Task: estimate the B3LYP-D4/C-PCM with 12 explicit outer waters result for aqueous [Bi(NH3)4(H2O)4]³⁺ (dodecahedral, singlet).
Answer: mean bond length from Bi to ammonia 2.451 Å, mean bond length from Bi to water 2.838 Å, number of hydrogen bonds donated to the outer waters 13 and number of hydrogen bonds accepted from the outer waters 3

Q: What does B3LYP-D4/C-PCM with 12 explicit outer waters give for the [Bi(NH3)3(H2O)3]3+ cation in aqueous media (roughly octahedral, singlet)?
A: The mean bond length from Bi to ammonia is 2.378 Å, the mean bond length from Bi to water is 2.617 Å, the number of hydrogen bonds donated to the outer waters is 12 and the number of hydrogen bonds accepted from the outer waters is 2.

Q: What does B3LYP-D4/C-PCM with 12 explicit outer waters give for [Bi(NH3)(OH)(H2O)4]2+ (solvent: water) (oct., spin mult. 1)?
A: The mean bond length from Bi to ammonia is 2.356 Å, the mean bond length from Bi to hydroxide is 2.175 Å, the mean bond length from Bi to water is 2.609 Å, the number of hydrogen bonds donated to the outer waters is 11 and the number of hydrogen bonds accepted from the outer waters is 6.